Simulation summary

Task: estimate the HISS + transition-state theory with a kT/h prefactor result for a Si dangling bond (backed by two Si and one O) near the interface of SiO2 on Si(001) (1.2 Å into the Si from interface 1, total charge 0, reaction: Si-H + H2O → Si-OH + H2) (remark: one path at one site in one model; the products have a lower arrangement; not checked against measurements).
Answer: log10 of the zero-point-corrected reverse rate per second (at 125 °C) -2.9 and log10 of the zero-point-corrected reverse rate per second (at 400 °C) 3.8

Q: What does HISS + transition-state theory with a kT/h prefactor give for an O vacancy near the interface of SiO2 on the (0001) and (000-1) faces of 4H-SiC (0.4 Å into the amorphous SiO2 from interface 2, the C face, (000-1), of 4H-SiC against SiO2, total charge +1, reaction: among the atoms of Si-H-C, a step that breaks C-H and forms C-Si and O-H) (remark: one path at one site in one model; a more direct path may be much lower; the products have a lower arrangement; not checked against measurements)?
A: The log10 of the zero-point-corrected reverse rate per second (at 125 °C) is 8.7 and the log10 of the zero-point-corrected reverse rate per second (at 400 °C) is 10.7.

Q: What does HSE06 + transition-state theory with a kT/h prefactor give for a Si dangling bond back-bonded to two O atoms and one Si atom near the SiO2/Si0.75Ge0.25(110) interface (Si0.75Ge0.25 strained to Si) (1.4 Å into the amorphous SiO2 from interface 1, total charge 0, reaction: Si-H + HF → Si-F + H2) (remark: one path at one site in one model; the products have a lower arrangement; not checked against measurements)?
A: The log10 of the zero-point-corrected reverse rate per second (at 125 °C) is -12.8 and the log10 of the zero-point-corrected reverse rate per second (at 400 °C) is -2.1.

Q: What does r2SCAN + transition-state theory with a kT/h prefactor give for an As dangling bond backed by one As atom, one Ga atom and one In atom near the Al2O3 interface with the As-terminated (001) face of In0.5Ga0.5As (1.4 Å into the In0.5Ga0.5As from interface 2, the lower As-terminated (001) face of In0.5Ga0.5As against Al2O3, total charge +1, reaction: As-H + H in a bond of the channel → bare As + H2) (remark: one path at one site in one model; the bonds that change differ from those named; more than one step, with one saddle converged; the products have a lower arrangement; not checked against measurements)?
A: The log10 of the zero-point-corrected reverse rate per second (at 125 °C) is 2.2 and the log10 of the zero-point-corrected reverse rate per second (at 400 °C) is 6.8.

Task: estimate the RPBE + transition-state theory with a kT/h prefactor result for a Ge dangling bond (backed by two Ge and one O) near the interface of GeO2 on Ge(001) (0.9 Å into the Ge from interface 1, total charge 0, reaction: Ge-H + H2O → Ge-OH + H2) (remark: one path at one site in one model; an end point may not be fully relaxed; more than one step, with one saddle converged; the products have a lower arrangement; not checked against measurements).
Answer: log10 of the zero-point-corrected reverse rate per second (at 125 °C) 8.2 and log10 of the zero-point-corrected reverse rate per second (at 400 °C) 10.4

Q: What does HISS + transition-state theory with a kT/h prefactor give for non-defect O atom near the interface of a-InGaZnO4 with an a-SiO2 overlayer (1.6 Å into the amorphous SiO2 from interface 1, total charge +1, reaction: O-H → H on another O, sought towards the channel's middle) (remark: one path at one site in one model; not checked against measurements)?
A: The log10 of the zero-point-corrected reverse rate per second (at 125 °C) is 7.8 and the log10 of the zero-point-corrected reverse rate per second (at 400 °C) is 10.1.

Task: estimate the r2SCAN + transition-state theory with a kT/h prefactor result for vacant O site near the boundary between non-crystalline HfO2 and non-crystalline SiO2 (5.5 Å into the amorphous HfO2 from interface 1, total charge +2, reaction: H in the O vacancy + H on a nearby anion → the vacancy + H2) (remark: one path at one site in one model; the products have a lower arrangement; not checked against measurements).
Answer: log10 of the zero-point-corrected reverse rate per second (at 125 °C) 9.4 and log10 of the zero-point-corrected reverse rate per second (at 400 °C) 11.1

Q: What does HSE06 + transition-state theory with a kT/h prefactor give for an O vacancy near the interface of amorphous Al2O3 on amorphous InGaZn4O7 (1.9 Å into the amorphous Al2O3 from interface 1, total charge +2, reaction: H in the O vacancy + H on a nearby anion → the vacancy + H2) (remark: one path at one site in one model; not checked against measurements)?
A: The log10 of the zero-point-corrected reverse rate per second (at 125 °C) is 7.4 and the log10 of the zero-point-corrected reverse rate per second (at 400 °C) is 9.9.